Calculated properties

Q: What does rSCAN give for ZrSiC₂ (space group R3m) (+1.6% uniaxial strain along [0001])?
A: The hole mass (harmonic mean over directions) is 0.770 m_e.

Q: What does DFT-PBE give for TaVO₅ (space group Pmm2) (+1.5% shear strain between [010] and [001])?
A: The hole mass (harmonic mean over directions) is 2.794 m_e, the energy relative to the unstrained cell is 0.508 meV/atom and the shear stress is 0.814 GPa.